| Compound | Case | Theory | Mean distance from H to 2 Be neighbours (for the defect's H, 104-site cell, one k-point) [Å] | Bond length F-Be (the shortest at the defect, 104-site cell, one k-point) [Å] |
|---|---|---|---|---|
| bromellite (beryllium monoxide) | F_O–H_i center, defect charge -2, Cs point symmetry | RPBE at r²SCAN's lattice | 1.409 | 1.474 |